- monoclinic B2 Np1 O6 (No. 5): HSE06 computed minimum vertical gap between the valence and conduction bands 3.66 eV
- rhombohedral Cr3 Mg2 Mo1 O8 (No. 166): r2SCAN computed minimum vertical gap between the valence and conduction bands 1.92 eV
- wolframite InTaO4 (P2/c): HSE06 computed minimum vertical gap between the valence and conduction bands 5.53 eV, density 8.25 g/cc, energy relative to competing phases -54 meV/atom
- trigonal H6 K1 Mg2 Na1 (No. 162): HSE06 computed minimum vertical gap between the valence and conduction bands 4.58 eV, density 1.25 g/cc, energy relative to competing phases 54 meV/atom
- cubic C6 Co1 Cs2 Li1 N6 (No. 225), nonmagnetic calculation: r2SCAN+rVV10 computed minimum vertical gap between the valence and conduction bands 4.85 eV
- triclinic C2 F2 S4 (No. 2): r2SCAN+D4 computed minimum vertical gap between the valence and conduction bands 1.06 eV
- YCu3S3 (R-3): PBE computed minimum vertical gap between the valence and conduction bands 1.29 eV [experiment: YCu3S3 (trigonal, P-3): band gap 1.78 eV (conductivity)]
- orthorhombic Fe4 Na1 S4 (No. 65): HSE06 computed minimum vertical gap between the valence and conduction bands 0.79 eV
- tetragonal Cs3 H5 Mg1 (No. 140): HSE06 computed minimum vertical gap between the valence and conduction bands 3.54 eV
- rhombohedral S3 Sb1 Tl3 (No. 160): r2SCANh computed minimum vertical gap between the valence and conduction bands 2.29 eV, computed band gap with SOC 2.05 eV, density 6.74 g/cc, energy relative to competing phases -11 meV/atom [experiment: band gap 1.48 eV (direct)]
- orthorhombic caesium hydroxide (No. 36): r2SCAN+rVV10 computed minimum vertical gap between the valence and conduction bands 4.46 eV
- hexagonal Cd1 Rb1 Sb1 (No. 194): r2SCAN+rVV10 computed minimum vertical gap between the valence and conduction bands 0.48 eV
- rhombohedral I4 Mo3 S7 (No. 146): HSE06 computed minimum vertical gap between the valence and conduction bands 2.36 eV
- Zn2P2S6 (C2/m): HSE06 computed minimum vertical gap between the valence and conduction bands 3.61 eV
- hexagonal magnesium hydroxide bromide (No. 186): PBE computed minimum vertical gap between the valence and conduction bands 2.70 eV
- monoclinic Cu2 Li4 Se3 (No. 12): r2SCANh computed minimum vertical gap between the valence and conduction bands 2.35 eV, density 4.26 g/cc